Task: estimate the DFT (r2SCAN) result for Al$_5$In$_2$P$_3$As$_4$ (space group R3m) (remark: without LO-TO splitting).
Answer: highest phonon wavenumber at q = 0 (without LO–TO splitting) 456 cm^-1

Task: estimate the SevenNet-l3i5 (machine-learned potential) result for Zr2MoPt (space group Fm-3m).
Answer: G$_{VRH}$ 33.75 GPa, E$_{VRH}$ 95.46 GPa, stiffness matrix element C11 226.8 GPa, stiffness matrix element C12 165.1 GPa, stiffness matrix element C44 35.84 GPa and ν (Hill average) 0.414